Simulation summary

r²SCAN run on titanium mononitride [Fm-3m], [111] tensile test at a constant confining pressure of 8 GPa, other stresses relaxed, stress and strain measured from the hydrostatically compressed state (remark: past the first instability in r2SCAN) finished: interatomic distance of the most elongated Ti-N neighbor pair at 35% strain in tension = 2.312 Å, interatomic distance of the most elongated Ti-N neighbor pair at 37.5% strain in tension = 2.332 Å, interatomic distance of the most elongated Ti-N neighbor pair at 40% strain in tension = 2.352 Å, interatomic distance of the most elongated Ti-N neighbor pair at 42.5% strain in tension = 2.371 Å, interatomic distance of the most elongated Ti-N neighbor pair at 45% strain in tension = 2.390 Å, interatomic distance of the most elongated Ti-N neighbor pair at 47.5% strain in tension = 2.405 Å